## Si-I, substitutional Sb complexed with substitutional C, net charge -1, Cs with pseudo-C3v symmetry
r²SCAN results
average C–Si bond length (3 bonds of the defect C, 64-site supercell, single k-point): 1.892 Å
total magnetic moment (spin contribution): 0 μB